crystal	case	method	remark	result
(0001) surface of AlN with three fluorine atoms for every four outermost aluminum atoms	surface Al atom (bonded to 3 N; 2.0 Å below the adsorbate-free surface's top heavy atom) beside intact adsorbed acetylacetone (enol), θ = 1.00 nm⁻²	HSE06 ΔSCF on r2SCAN+rVV10 geometries	its lab check passed, but had no case like this; the slab has an unscreened polarization field; the slab's own field lowers the top's lines by roughly 0.55 eV against the substrate's; its calibration, in a metal, may not carry over; a bond of the surface opens	Al 2p3/2 core ionization energy (relative to the vacuum level of the surface with no adsorbate, calibrated using one experimental peak) 80.81 eV
bare, unpassivated (0001) surface of the α polymorph of Al2O3	surface Al atom (bonded to 3 O, and to Cl of the adsorbate; 0.3 Å above the adsorbate-free surface's top heavy atom) beside intact adsorbed SiH3Cl, θ = 0.73 nm⁻²	PBEsol ΔSCF on r2SCAN+rVV10 geometries	its lab check passed, but had no case like this; partly dissociated, with a bond stretched by over 18%; its calibration, in a metal, may not carry over; at best metastable, as a reacted form is lower; a bond of the surface opens	Al 2p3/2 core ionization energy (relative to the vacuum level of the surface with no adsorbate, calibrated using one experimental peak) 78.29 eV
adsorbate-free Al(111)	surface Al atom (bonded to 7 Al, and to N and O of the adsorbate; 0.3 Å above the adsorbate-free surface's top heavy atom) beside reacted NO (split into N (on Al) and O (on Al)), θ = 0.91 nm⁻²	RPBE ΔSCF on r2SCAN+rVV10 geometries	its lab check passed, but had no case like this; other products may be lower	Al 2p3/2 BE (vs. EF, one-point calibration to experiment) 73.17 eV; Al 2p3/2 CLS relative to the substrate component 0.52 eV